DFT results

At the DFT (r2SCAN) level, a (110)-oriented film of MnPd4Cu4 (~11 Å thick, indexed on the ordered crystal's axes, outermost Cu replaced by Au) shows a work function of 5.00 eV. According to r2SCAN+D3(BJ), the monoclinic LaAuS2 (010) surface (C2/m) (film thickness 6.9 Å) has an electron affinity of 3.33 eV. At the DFT (r2SCAN) level, the (110) surface of Mg2TiAu3 (P4/mmm) (6.7 Å film) shows a density of states within about 0.2 eV of the Fermi level of 0.556 states/eV per atom and a largest spin moment on one atom of 1.099 μB. At the DFT-PBEsol level, rhombohedral Zn3In2Se6 (R3) shows a shear modulus (Hill average) of 21.46 GPa, a Young's modulus (Hill average) of 55.20 GPa, an elastic constant C11 of 75.60 GPa, an elastic constant C12 of 32.91 GPa, an elastic constant C13 of 20.59 GPa and an elastic constant C33 of 87.89 GPa.